Simulation summary

| formula | symmetry | functional | result |
|---|---|---|---|
| Cs2RbAlCl6 | Fm-3m | PET-OMAD-S (machine-learned potential) | volume 31.0 Å³ per atom |
| rhombohedral BiInF$_{6}$ | R$\bar{3}$, rhombohedral | r2SCAN | mean electron mass 0.67 electron masses |